First-principles data

When the (025) surface plane of Pb₃Bi₂Te₆ (Cmcm) is calculated with r²SCAN+rVV10 (remark: may be polar), the γ_surf is 0.38 J m-2.